Crystal	Symmetry	System	Method	Remark	Lowest optical phonon at the zone centre (negative if imaginary) [cm⁻¹]
PtS2	P-3m1	+1.6% biaxial strain in the (0001) plane	PET-MAD-S 1.6+D3(BJ) (machine-learned potential)	doubtful: it relaxed to a cell whose proportions differ from the given one's by over 8%	300.9